{"formula": "NiAs-type SbTi", "xc": "r2SCAN+rVV10", "E_f [eV per atom]": -0.6, "measured": "formation enthalpy = -140.6 kJ/mol (combustion calorimetry)"}
{"formula": "rhombohedral C53O (11-20) surface", "sg": "R3m, no. 160", "xc": "DFT (r2SCAN)", "work function Φ [eV]": 4.7}
{"formula": "orthorhombic RuSTe", "sg": "Pmn21, no. 31", "xc": "r2SCAN+rVV10", "crystal density [g/cm³]": 7.58, "cohesive energy Ec [eV per atom]": 4.56}
{"formula": "orthorhombic CuRbSe", "sg": "Pnma, no. 62", "xc": "r2SCAN+rVV10", "elongation of the equilibrium crystal shape": 1.14, "flatness of the equilibrium crystal shape": 1.06, "percentage area of the main crystallographic form in the equilibrium habit [%]": 54, "⟨γ⟩_Wulff [J/m²]": 0.29, "nanoparticle formation energy (size 5 nm) [eV per atom]": -0.708, "sphericity of the equilibrium crystal shape": 0.86}